Calculated properties

* Pt3AgO6 (Cmmm, #65): r2SCAN, from the optical spectrum intraband plasma frequency 2.45 eV
* IrPtP (F-43m), wavelength: 800, thickness: 10: PBEsol, from the optical spectrum intraband plasma frequency 4.72 eV
* In2AgPd3Ti2 (Pn-3m, #224): r2SCAN, from the optical spectrum intraband plasma frequency 3.58 eV
* Ca3MgCd4Zn2 (P4/mbm), wavelength: 633, thickness: 10: PBEsol, from the optical spectrum intraband plasma frequency 4.12 eV
* CdPd5As (P4/mmm, #123): r2SCAN+rVV10, from the optical spectrum intraband plasma frequency 4.20 eV
* BaN2 (C2/c, #15): r2SCAN+D3, from the optical spectrum intraband plasma frequency 4.73 eV
* LiAuIn4 (I4/mcm): r2SCAN, from the optical spectrum intraband plasma frequency 5.41 eV
* CsCl-type LiHg (Pm-3m): r2SCAN+rVV10, from the optical spectrum intraband plasma frequency 8.53 eV
* ZrCl (P-3m1, #164): r2SCAN+rVV10, from the optical spectrum intraband plasma frequency 2.27 eV
* MgCuAl2 (Cmcm): r2SCAN, from the optical spectrum intraband plasma frequency 6.53 eV
* Mg2PtCd (Fm-3m), wavelength: 633, thickness: 10: PBEsol, from the optical spectrum intraband plasma frequency 7.66 eV
* Ta3Si2 (P4/mbm): r2SCAN, from the optical spectrum intraband plasma frequency 4.20 eV